crystal	symmetry	system	functional	remark	formation energy [eV]
Ba3Ag8Ga3	P-1	neutral V_Ag defect (next to 4 Ag, 5 Ba and 1 Ga), 28-atom cell, chemical potentials of the pure elements	DFT (PBEsol)	-	0.47
ScRh6As4	P-6m2	neutral Rh vacancy (4-fold site), 33-atom cell, from the pure elements	hybrid DFT (HSE06)	doubtful: it includes the strain energy of another functional's geometry	1.28